Simulation summary

- YScAl₂N₄ (space group Cmmm, orthorhombic): DFT-PBE (remark: doubtful: the cell and its end members may not have kept one structure) mixing enthalpy with respect to Cmmm YSc₃N₄ and Cmmm YAl₃N₄ 161.2 meV/atom